Computed values

Ru2CoSi (space group F-43m) (on the lattice of Fe2CoSi) was studied in r²SCAN, where its bulk modulus equals 476 GPa.
Within PET-MAD-S 1.6 (machine-learned potential), Hg2Zn3SSe4 (space group R3m) is found to have a bulk modulus of 56 GPa.
Within rev-vdW-DF2, Sc2PdZn (space group Fm-3m) is found to have a bulk modulus of 98 GPa.
Within PET-OMat-S (machine-learned potential), VMo2 (space group P21/m) is found to have a bulk modulus of 229 GPa.
VCo2Ga (space group Pm-3m) was studied in PET-OMat-S (machine-learned potential), where its bulk modulus equals 173 GPa.
Within PET-MAD-S 1.6 (machine-learned potential), V6C3N (space group R3) is found to have a bulk modulus of 249 GPa.
Within PET-OMat-S+D3(BJ) (machine-learned potential), LiNbRuGe (space group F-43m) is found to have a bulk modulus of 180 GPa.
Sr2CdH6 (space group P-3m1) (at the lattice parameters of Sr2MgH6) was studied in SevenNet-0 (machine-learned potential), where its bulk modulus equals 47 GPa.
FeCo2Pd (space group P3m1) was studied in PET-OMat-S (machine-learned potential), where its bulk modulus equals 144 GPa.
Within PET-OMat-S (machine-learned potential), AlAg3 (space group Pm-3m) is found to have a bulk modulus of 94 GPa.
WC-type ZrSe (space group P-6m2) was studied in PBEsol, where its bulk modulus equals 131 GPa.
NpS (space group Pm-3m) was studied in PBEsol+D3(BJ), where its bulk modulus equals 122 GPa.
Within EAM (force field), FeCo3Pd (space group Imm2) is found to have a bulk modulus of 166 GPa.
Within PET-OMat-S (machine-learned potential), Hf2B3 (space group Cmcm) is found to have a bulk modulus of 217 GPa.
PdTeSe (space group Pmn21) was studied in PBEsol, where its bulk modulus equals 93 GPa.
MnFe5Al4 (space group P4/mmm) was studied in PBEsol (remark: doubtful), where its bulk modulus equals 200 GPa.
MnCu5 (space group Cmmm) was studied in PET-OMat-S (machine-learned potential), where its bulk modulus equals 130 GPa.
Ni8Zn (space group I4/mmm) was studied in r²SCAN, where its bulk modulus equals 205 GPa.
Within PET-OMat-S (machine-learned potential), Cr2AgCu (space group P4/mmm) is found to have a bulk modulus of 174 GPa.
NiSi2P3 (space group Cm) (Cm ordering) was studied in MACE-MPA-0 (machine-learned potential), where its bulk modulus equals 98 GPa.
Pt8Cu (space group I4/mmm) was studied in GFN1-xTB (tight binding), where its bulk modulus equals 176 GPa.
SrSc2HfO6 (space group R-3) was studied in MACE-MPA-0+D3(BJ) (machine-learned potential), where its bulk modulus equals 130 GPa.
Within LDA, B2 VRu (space group Pm-3m) is found to have a bulk modulus of 289 GPa.
Within PBEsol, MgHgGe2As4 (space group I-4) is found to have a bulk modulus of 59 GPa.